Computed values

1. RuGa2 (space group Fddd), at 6 GPa: DFT (LDA) V/N 13.3 A^3/atom
2. CuNiY₂ (space group Amm2): SCAN+rVV10 formation energy per atom -0.38 eV per atom
3. zinc silicate-III, sheared by +3% between the [001] and [010] axes: r²SCAN+D4 total energy per atom referenced to zero strain 1.438 meV atom⁻¹, shear stress σs 1.260 GPa
4. Mg₂Be₂Se₃Te (space group R3m): DFT-PBEsol V/N 22.7 A^3/atom
5. TlK₂CsF₄ (space group Cm): r²SCAN-L V/N 22.1 A^3/atom
6. Pd₂PtHf (space group P4/mmm): RPA@r²SCAN formation energy per atom -1.00 eV per atom
7. AlNi₆Zr (space group P4/mmm), under 4 GPa pressure: DFT-r2SCAN DOS near EF (about ±0.2 eV) 0.692 states/eV per atom
8. Sb₃AsNb₄O₁₆ (space group P1): DFT-HSE06 theoretical minimum direct energy gap 3.523 eV, hole effective mass mh* harmonically averaged over directions 1.708 m_e
9. Pt₃SeS₅ (space group P3m1): r²SCAN+D3(BJ) (remark: without LO-TO splitting) highest Γ-point phonon frequency 343 1/cm
10. BAs (boron arsenide) (space group R3̄m): PET-OMat-S (machine-learned potential) lattice thermal conductivity (κxx + κyy + κzz)/3 at 300 K 177.1 W/m·K, in-plane (⊥ c) lattice thermal conductivity at 300 K 201.6 W/m·K, c-axis component of the lattice thermal conductivity tensor at 300 K 128.2 W/m·K, orientation-averaged phonon thermal conductivity at 300 K for isotopically pure material 180.6 W/m·K [expt.: BAs (F-43m): thermal conductivity = 1000 W/(m K); BAs (zincblende, F-43m): thermal conductivity = 1180 W/(m K) (single crystal, 298 K, isotopically pure 11B, highest of many spots, time-domain thermoreflectance), thermal conductivity = 1300 W/(m K) (single crystal, 298 K, nearly defect-free)]
11. VAu₃Se₄ (space group P4̄3m), under biaxial strain of +1.5% in the (110) plane: PET-MAD-S 1.6 (machine-learned potential) V/N 26.9 A^3/atom
12. Ga₂InP₃ (space group C222): DFT-PBEsol (remark: without LO-TO splitting) highest Γ-point phonon frequency 368 1/cm